[ωB97M-V//ωB97X-D3(BJ)] gaseous InBr2(PMe3), name: dibromo(trimethylphosphine)indium (remark: not checked against measurements): electron affinity (adiabatic) = 2.63 eV
[RPBE//rev-vdW-DF2] dissociation of adsorbed MoOBr2 into adsorbed MoOBr and Br on Mo/N-terminated β-Mo2N(001) (remark: this method puts whole depositions too far uphill): ΔE_rxn (species adsorbed separately) = -0.80 eV
[ωB97M-V//ωB97X-D3(BJ)] gaseous RuCl3(NH2), name: amidotrichlororuthenium (remark: not checked against measurements): VIE = 9.24 eV, first adiabatic ionization energy = 9.11 eV, electron affinity at the fixed neutral geometry = 2.27 eV
[scalar-relativistic PBE0] isolated neutral Mg–Tc atom pair, lowest-lying state found, measured from the free-atom dissociation limit (remark: not checked against measurements): interatomic potential at 0.2 Å = 9573.6 eV, interatomic potential at 0.25 Å = 5882.8 eV, interatomic potential at 0.3 Å = 3833.0 eV, interatomic potential at 0.35 Å = 2637.2 eV, interatomic potential at 0.4 Å = 1895.2 eV, interatomic potential at 0.45 Å = 1389.0 eV
[DFT (PBEsol)] perovskite phase of SrTiO3, (111) film clamped to the lattice of BaSnO3, space group Cc, pseudocubic axes a ≤ b ≤ c, single domain at 0 K and fixed strain (remark: the same calculation in r2SCAN+rVV10 missed its lab check; the cell is polar, so this may be a frozen ferroelectric's response; omits the quantum motion that keeps real SrTiO3 non-polar): mean static relative permittivity = 42.3, out-of-plane static dielectric constant = 32.9, static dielectric constant ε0 in the a direction = 34.0, static dielectric constant along b = 46.3, c-axis static κ = 46.5
[harmonic transition-state theory on optB88-vdW//rev-vdW-DF2] MoI2* + H* → MoI* + HI* on Mo(321) (remark: the same calculation in rev-vdW-DF2 missed its lab check on barriers; no saddle, and the path may rise further): log10(kf/s⁻¹) at 200 °C, per site at unit coverages = -13.4, log10(kf/s⁻¹) at 300 °C, per site at unit coverages = -8.6, log10(kf/s⁻¹) at 400 °C, per site at unit coverages = -5.3
[r2SCAN meta-GGA] cobalt disilicide (CoSi2) (No. 225), Al_i diffusion: aluminum Bader net charge in the minimum-energy state = 2.38 e, magnetic moment of Al in the lowest-energy state = 0.0 Bohr magnetons, defect-induced volume change upon relaxation, lowest-energy state = 9.0 Å3, shortest Al–Si interatomic distance in the most stable configuration = 2.47 Å, shortest Al–Co interatomic distance in the most stable configuration = 2.58 Å
[PBE0-D3(BJ)//ωB97X-D3(BJ)] electron attachment to an isolated SiCl(OSiH3) molecule with dissociation into neutral SiCl and the SiH3O⁻ anion (remark: not checked against measurements): thermodynamic energy threshold E_thr at 0 K = 2.20 eV
[HSE06 on r2SCAN geometries] InGaZnO4 (amorphous, low density, 5.53 g/cm³), O atom (bonded to 1 In, 1 Ga and 1 Zn; 3.38 Å from the defect) at an O vacancy (charge 0; the missing O was bonded to 1 In, 1 Ga and 1 Zn; nearest metals Zn at 1.4 Å, Ga at 1.7 Å, In at 1.9 Å, Zn at 2.8 Å and Zn at 3.4 Å) (remark: such values missed their lab check; a learned potential made the glass): ¹⁷O quadrupolar coupling constant C_Q = 5.43 MHz
[r2SCAN + harmonic transition-state theory] Si4O5N2 on Si(001), Si dangling bond (backed by three Si, a model of the Pb1 centre) near the interface, 1.0 Å into the Si from interface 2, total charge +1, reaction: Si-H + H on an anion → bare Si + H2 (remark: one path at one site in one model; the H2 is bound to the site; only H's modes are counted; no tunnelling; the same calculation in HSE06 missed its lab check): factor by which the forward reaction is faster with hydrogen than with deuterium at 125 °C = 3.0, factor by which the forward reaction is faster with hydrogen than with deuterium at 400 °C = 2.1
[LAK + Landauer transport] Al occupying the Ru sublattice at the Σ9 (221)[1-10] symmetric tilt boundary of CsCl-structured RuAl, 3.75 solute atoms/nm² (remark: the same calculation in r2SCAN missed its lab check on pure metals' clean boundaries; may not be converged): solute-induced increase in specific grain boundary resistance = 1.05 fΩ m², areal resistance = 1.95 fΩ m², R̄ = 72.8 %, Landauer G/A = 0.3738 ×10¹⁵ S/m²
[ωB97M-V/C-PCM//B3LYP-D4 with no outer waters] [Ir(H2O)6]^3+ + NH3 <=> [Ir(NH3)(H2O)5]^3+ + H2O (aqueous) (remark: the same calculation in ωB97M-V/SMD missed its lab check): decadic logarithm of the complexation constant at 25 °C = 17.0
[HSE06 (partly with r2SCAN force constants) + T-matrix and Boltzmann transport] 3C-silicon carbide (No. 216), Ru_Si, neutral charge state, defect density 1×10²⁰ cm⁻³ (remark: the same calculation in r2SCAN missed its lab check; may not be converged in the phonon mesh; from a small supercell, whose images affect the defect strongly): kL (T = 200 K) = 303 W/mK, kL (T = 400 K) = 182 W/mK, kL (T = 600 K) = 131 W/mK
[HSE06 hybrid DFT] m-hafnia, Vac_O-W_Hf, lowest-energy configuration for each charge state (remark: the supercell may bias an open shell's anisotropy; not checked against measurements): defect level E(+1/0) − Ev, hydrostatic strain with ΔV/V₀ = -1.5% = 3.763 eV, defect level E(+1/0) − Ev, hydrostatic strain with ΔV/V₀ = +1.5% = 3.727 eV, CTL (+1/0) referenced to the valence band edge, -2% in-plane biaxial strain on (001) = 3.903 eV, CTL (+1/0) referenced to the valence band edge, +2% in-plane biaxial strain on (001) = 3.647 eV, (+1/0) charge transition level above the VBM at -1% strain under uniaxial stress along [100] = 3.776 eV, (+1/0) charge transition level above the VBM at +1% strain under uniaxial stress along [100] = 3.699 eV
[DFT-LDA] ZrO2 in the antipolar Pbca phase with Ca substituting on 3.12% of cation sites and O-site vacancies on 1.56% (compensating) plus 1.56% (uncompensated) of O sites, fully relaxed, single Zr31CaO62 SQS (remark: not checked against measurements): min(apc, bpc, cpc) = 4.988 Å, middle pseudocubic lattice parameter = 5.043 Å, largest pseudocubic lattice parameter = 5.209 Å
[RPBE//rev-vdW-DF2] loss of one H atom from adsorbed SiHI2 to the surface, forming SiI2* and H*, on Si-terminated MoSi2(112) in the tetragonal phase: forward barrier Ea,fwd, referenced to the adsorbed reactant = 0.53 eV
[LAK] Ga1 Ni1 Zr1 (No. 189), r²SCAN geometry: average Fermi velocity = 4.50 ×10⁵ m/s
[HSE06 on r2SCAN geometries] Ga2O3 in the amorphous state, Ga atom (bonded to 4 O; 3.97 Å from the defect) at interstitial H (charge -1; as a hydroxyl; nearest metals Ga at 2.6 Å, Ga at 2.6 Å, Ga at 2.8 Å, Ga at 2.9 Å and Ga at 3.1 Å) (remark: such values missed their lab check; a learned potential made the glass; metals trap two of the electrons, and in HSE06 such forms are almost never as stable as charge +1; includes a lasting rearrangement of the glass): ⁷¹Ga NMR quadrupolar coupling parameter C_Q = 27.5 MHz
[DFT-LDA] charge-compensated Al/Sc co-doped polar orthorhombic HfO2 (Pca2_1) with Al on 3.12% and Sc on 3.12% of cation sites and vacancies on 1.56% of O sites, 0 GPa, one Hf30AlScO63 quasirandom supercell, spatially uniform +P to −P switching, tetragonal pathway (remark: not checked against measurements): polarization switching barrier = 58.6 meV per formula unit, energy difference between the reversed and initial states at fixed dopant positions = 19.8 meV per formula unit, ferroelectric polarization Ps along c, half of the total reversal 2P_s = 52.5 μC/cm²
[one-shot HSE06 on r2SCAN+rVV10 orbitals and geometries] self-supporting (100)-cut sheet of tetragonal anatase (I41/amd) TiO2 made up of 7 layers of cations, bare surfaces (remark: not checked against measurements; one-shot gaps come out too wide in this compound; the k-mesh can miss a band edge): bulk-referenced electron affinity (average of the two surfaces) = 4.01 eV
[ωB97M-V/SMD//B3LYP-D4] intermediate in the aqueous cleavage of the Ge-H bond of Ge(OH)3-H by HF, 3 further explicit waters, etchant at 1 mol/L, associative path; at this point: adduct: Wiberg bond index of the Ge–H bond to the leaving group = 0.86, IAO-derived charge of the germanium center = 1.50 e, intrinsic atomic orbital (IAO) charge of the departing hydrogen = -0.14 e, Ge-F Wiberg bond order (new bond) = 0.42
[r2SCAN-D4/SMD//B3LYP-D4 with 12 explicit outer waters] the aqueous equilibrium [Ru(C3H4N2)(H2O)5]³⁺ ⇌ [Ru(C3H4N2)(OH)(H2O)4]²⁺ + H⁺, ligand, in any protonation state: pyrazole (remark: the same calculation in ωB97M-V/SMD missed its lab check; the method's mean absolute error on like measurements is 2.6 log units): acid dissociation constant (pKa) at 25 °C = 0.3
[DFT-LDA] wurtzite Al0.67Sc0.33N with 16.7% Lu on the cation sublattice, fully relaxed, single Al24Sc16Lu8N48 SQS: static dielectric constant perpendicular to c at fixed strain = 10.58, clamped static relative permittivity along the c axis = 17.60
[r2SCAN+rVV10] amorphous hydrogenated silicon nitride (SiN:H) with 20 atomic percent hydrogen (simulation cell Si44N62H26), one H2 molecule, static geometry at the minimum-energy site of one simulation cell, centre 2.2 Å from the closest atom of the guest-free glass, closest contact H···H = 2.15 Å (remark: the glass is a bond-switching model): total Bader charge of the molecule = -0.02 e, bond distance within the molecule = 0.747 Å, displacement of the most displaced atom of the amorphous host = 0.11 Å, strain energy stored in the glass = 0.02 eV
[ωB97M-V//ωB97X-D3(BJ)] removal of one neutral chlorine atom from gaseous GaCl2(NH2)⁻ to leave GaCl(NH2)⁻ (remark: not checked against measurements): D(0 K) = 3.15 eV
[PBEsol + Landauer transport] S occupying the Ni sublattice at the Σ9 (221)[1-10] symmetric tilt boundary of CsCl-structured NiAl, 4.06 solute atoms/nm² (remark: the same calculation in r2SCAN missed its lab check on pure metals' clean boundaries; a lower structure may exist; the solute changed the boundary's structure; may not be converged): solute-induced increase in specific grain boundary resistance = 0.37 fΩ m², areal resistance = 1.43 fΩ m², R̄ = 60.4 %, Landauer G/A = 0.4216 ×10¹⁵ S/m²
[HSE06 hybrid DFT] antiferrodistortive STO, Vac_Ti, charge -1, spin 1/2, about C1 symmetry, nucleus: Sr with 12 O at 2.50 to 2.94 Å, 2.5 Å from the atom with the most spin (remark: this charge is never the stable one; the state is in doubt; some of the distortion may be the host's own; the isotropic part lacks core polarization): ⁸⁷Sr principal hyperfine coupling constant of smallest magnitude = 0.23 MHz, intermediate-magnitude principal value of the ⁸⁷Sr hyperfine tensor = 1.35 MHz, largest-magnitude principal value of the ⁸⁷Sr hyperfine tensor = 1.47 MHz
[r2SCAN meta-GGA] ferroelectric lithium niobate, Cu_i (remark: the spin is unsure; a lower state may be missing): number of unpaired electrons in the +5 charge state = 0.0, number of unpaired electrons in the 0 charge state = 1
[B2GP-PLYP-D3(BJ)//ωB97X-D3(BJ)] Ge(OH)⁻ formation by electron attachment to gas-phase GeCl(OH) with loss of a neutral chlorine atom (remark: not checked against measurements): thermodynamic energy threshold E_thr at 0 K = 3.71 eV
[r2SCAN+rVV10//rev-vdW-DF2] reaction CH2CHCHC* → CHCHCHC* + H* on Si-terminated ZrSi2(021) (axes c < a < b) (remark: the same calculation in rev-vdW-DF2 missed its lab check): forward barrier Ea,fwd, referenced to the adsorbed reactant = 1.22 eV
[r2SCAN molecular dynamics] clean Si(100)-p(2×2) with buckled dimers, one impact of a neutral 12 eV He atom, incident along the normal, aimed at a point 0.1 Å from the middle of the widest gap between the top atoms, on a line that passes 2.00 Å from Si 1.4 Å below the top and 0.10 Å from Si 2.7 Å below the top, slab at 0 K, depths below the host's highest atom, negative above it (remark: one trajectory, not a mean): potential energy change at 79.4 fs = 2.54 eV
[HSE06 (relaxed in HSE06)] oxygen vacancy point defect in non-crystalline In2O3, 180-atom cell, configuration 2, Fermi energy at the conduction band edge, ½O2 reference (remark: a learned potential made the glass; not checked against measurements; corrected for the glass's own relaxation): sum of the lowest formation energy and the long-range migration barrier, charge +2 = 2.04 eV